Computed values

* β-VTeO4 (space group #14): r²SCAN density 4.96 g/cm³, energy above competing phases 8 meV/atom, cohesive energy 4.91 eV/atom
* NbLiSiO5 (space group #67): GGA-PBEsol density 3.76 g/cm³, energy above competing phases 50 meV/atom
* W3HfScC5 (space group #51): r²SCAN volume 11.0 Å³/atom
* LiLaNi (space group Pnma): GGA-PBEsol volume 19.6 Å³/atom